Computed values

SbAsOS2 [Cmc21]; HSE06+D3(BJ) (remark: doubtful: it includes the strain energy of another functional's geometry); ΔE_mix vs. Cmc21 As2OS2 and Cmc21 Sb2OS2 8.795 meV/atom